Within r2SCAN, ScPtGe (scandium platinum germanide) (P-62m, #189) is found to have an unscreened Drude ħω_p of 3.00 eV, a minimum unscreened ħω_p over polarizations of 1.93 eV, a lowest plasmon frequency of 16.17 eV, a total solar absorptance of an opaque surface of 49 %, a luminous transmittance of a 10 nm thick film of 23 % and a bandwidth of hyperbolic dispersion of 0.09 eV.
Within r²SCAN+rVV10, BaAg2SiTe3S (Cm) is found to have a hole effective mass along b of 0.35 m0, a m_h at 17° to the (100) plane normal of 0.42 m0 and a m_h at 17° to [001] of 0.57 m0.
Within r2SCAN, Mg₃HfZn₄ intermetallic (I4/mmm, #139) is found to have a density of states at the Fermi level of 0.34 per eV per atom.
Within r2SCAN, Ca₂NiRh₃Ge₄ (calcium nickel rhodium germanide) (P-4m2, #115) is found to have a Drude plasma energy ħΩ_p of 3.80 eV, an rms band velocity at the Fermi level of 4.15 ×10⁵ m/s, an interconnect figure of merit ρλ of 15.3 ×10⁻¹⁶ Ω m², a minimum plasma frequency of 2.16 eV, a largest intraband plasma frequency of 4.40 eV and a ρ × λ (best axis) of 11.6 ×10⁻¹⁶ Ω m².
Sr₂Ni₃CuGe₄ (strontium nickel copper germanide) (P-4m2, #115) was studied in r2SCAN, where its Drude plasma energy ħΩ_p equals 4.67 eV, its rms band velocity at the Fermi level equals 5.39 ×10⁵ m/s, its interconnect figure of merit ρλ equals 12.8 ×10⁻¹⁶ Ω m², its minimum plasma frequency equals 3.58 eV, its largest intraband plasma frequency equals 5.13 eV and its ρ × λ (best axis) equals 10.3 ×10⁻¹⁶ Ω m².
LaYIr2B2N2 (P4mm) was studied in r2SCAN, where its average Bader charge of La equals 1.80 e, its average Bader charge of Y equals 1.97 e, its average Bader charge of Ir equals -0.71 e, its average Bader charge of B equals 0.85 e and its average Bader charge of N equals -2.03 e.
Y₂TiVO₆ (yttrium titanium vanadium oxide) (P2₁/c, #14) was studied in r²SCAN+U, where its yttrium 4d occupation number per atom equals 1.2, its normalized first moment of the occupied Y 4d projected density of states about the VBM equals -5.48 eV, its titanium 3d occupation number per atom equals 1.9, its normalized first moment of the occupied Ti 3d projected density of states about the VBM equals -5.77 eV, its vanadium 3d occupation number per atom equals 3.4 and its normalized first moment of the occupied V 3d projected density of states about the VBM equals -1.39 eV.
Li₂AtBr (P3m1, #156) was studied in r²SCAN+rVV10, where its cell volume per atom equals 29.7 Å3/atom.
La2NI2F (Ibam) was studied in r²SCAN+rVV10 shifted to the HSE06 gap, where its optical absorption edge at 1 μm⁻¹ (direct transitions only) equals 4.34 eV, its computed offset of the absorption onset above the band gap equals 0.67 eV, its optical absorption edge at 10 μm⁻¹ (direct transitions only) equals 4.57 eV, its linear absorption coefficient (direct transitions, 589 nm) equals 0.00 per μm and its ideal solar conversion efficiency of a 0.5 micron thick PV cell without phonon-assisted absorption equals 0.0 %.
Mg₃Cu₄Ge₄ (magnesium copper germanide) (Immm, #71) was studied in r2SCAN, where its unscreened Drude ħω_p equals 5.13 eV, its minimum unscreened ħω_p over polarizations equals 4.12 eV, its lowest plasmon frequency equals 15.73 eV, its total solar absorptance of an opaque surface equals 40 %, its luminous transmittance of a 10 nm thick film equals 26 % and its bandwidth of hyperbolic dispersion equals 0.00 eV.
Within r2SCAN, PdSeO₃ (palladium selenite) (Pnma, #62) is found to have a palladium 4d occupation number per atom of 8.5, a normalized first moment of the occupied Pd 4d projected density of states about the VBM of -1.68 eV, a selenium 4p occupation number per atom of 2.1, a normalized first moment of the occupied Se 4p projected density of states about the VBM of -5.74 eV, an oxygen 2p occupation number per atom of 4.7 and a normalized first moment of the occupied O 2p projected density of states about the VBM of -4.08 eV.
Within r²SCAN+rVV10 shifted to the HSE06 gap, SrAg2ZrCl8 (P-1) is found to have an optical absorption edge at 1 μm⁻¹ (direct transitions only) of 3.47 eV, a computed offset of the absorption onset above the band gap of 0.14 eV, an optical absorption edge at 10 μm⁻¹ (direct transitions only) of 4.22 eV, a linear absorption coefficient (direct transitions, 589 nm) of 0.00 per μm and an ideal solar conversion efficiency of a 0.5 micron thick PV cell without phonon-assisted absorption of 1.3 %.
Within HSE06, Na₂ZrTeSe₂ (C2/m, #12) is found to have a computed smallest direct gap of 2.03 eV, a computed band gap in the presence of spin-orbit coupling of 1.50 eV and a computed E_g^dir (with SOC) of 1.91 eV.
Within r2SCAN, Ti₆NbMn₂ intermetallic (C2/m, #12) is found to have a ⟨ε_2^inter⟩ (800–2500 nm) of 41.
Within r²SCAN+rVV10, SrCaAg2Br6 (R3) is found to have an electron effective mass of 0.36 m0.
Within r²SCAN+rVV10, KNaAgCl₃ (potassium sodium silver chloride) (P2₁/m, #11) is found to have a computed E_g of 2.89 eV.
Sc₄Si₃ (scandium silicide) (I-43d, #220) was studied in r2SCAN, where its V_zz(Sc) equals -0.35 ×10²¹ V/m², its EFG asymmetry (Sc) equals 0.00, its modulus of the scandium nuclear quadrupole coupling e²Qq/h equals 1.86 MHz, its highest zero-field quadrupole resonance frequency of the Sc nuclei equals 0.399 MHz, its V_zz(Si) equals 2.08 ×10²¹ V/m² and its EFG asymmetry (Si) equals 0.00.
Within r²SCAN+U, SrTiVO₅ (strontium titanium vanadium oxide) (C2/c, #15) (remark: elastically unstable) is found to have a stiffness coefficient c44 of 12.2 GPa, a stiffness coefficient c55 of 73.9 GPa, a stiffness coefficient c66 of 39.5 GPa, a stiffness coefficient c15 of 44.0 GPa, a stiffness coefficient c25 of 2.4 GPa and a stiffness coefficient c35 of -14.7 GPa.
Sc₃Zr intermetallic (Pmm2, #25) was studied in r2SCAN, where its shortest Sc–Zr distance equals 3.20 angstrom and its Sc–Sc nearest-neighbor distance equals 3.22 angstrom.
Within r2SCAN, Co₂NiInC (cobalt nickel indium carbide) (P4/mmm, #123) is found to have a cobalt 3d occupation number per atom of 7.8, an E_F-referenced center of mass of the occupied Co 3d partial DOS of -2.24 eV, a nickel 3d occupation number per atom of 8.7, an E_F-referenced center of mass of the occupied Ni 3d partial DOS of -2.42 eV, an indium 5s occupation number per atom of 1.2 and an E_F-referenced center of mass of the occupied In 5s partial DOS of -7.17 eV.
NbAuAl intermetallic (I4mm, #107) was studied in r2SCAN, where its σ_abs/V for a small spherical nanoparticle in water at λ = 400–700 nm equals 12 μm²/μm³ and its σ_abs/V for a small spherical nanoparticle in water at λ = 700–1350 nm equals 4.2 μm²/μm³.
SrNiSi (strontium nickel silicide) (Pnma, #62) was studied in r2SCAN, where its bulk resistivity times mean free path along the axis where the product is largest equals 50.0 ×10⁻¹⁶ Ω m².
Within r²SCAN+U, La₄Ti₉Si₄O₃₀ (C2/m, #12) is found to have a Bader volume averaged over La sites of 17.8 Å3, a Bader volume averaged over Ti sites of 7.4 Å3, a Bader volume averaged over Si sites of 2.7 Å3 and a Bader volume averaged over O sites of 13.5 Å3.
Y6Ni2Cu (Immm) was studied in r2SCAN, where its Y 4d PDOS at E_F (states/eV/Y atom) equals 0.92, its Ni 3d PDOS at E_F (states/eV/Ni atom) equals 0.27 and its Cu 3d PDOS at E_F (states/eV/Cu atom) equals 0.11.